Computed values

Crystal & Space group & Theory & Remark & Formation energy from the elements [eV per atom] \\
\hline
orthorhombic Ni$_{5}$Co$_{4}$Fe$_{3}$ & Pmmm & r2SCAN meta-GGA & doubtful: it includes the strain energy of another functional's geometry & -0.09 \\
rhombohedral ZnCdAsCl & R3m & r2SCAN meta-GGA & doubtful: it includes the strain energy of another functional's geometry & -0.42 \\
Zr2SSe3 & P3m1 & DFT (PBE) & doubtful: it includes the strain energy of another functional's geometry & -1.26 \\
CsCNO & Pnma & RPBE & doubtful: it includes the strain energy of another functional's geometry & -0.96 \\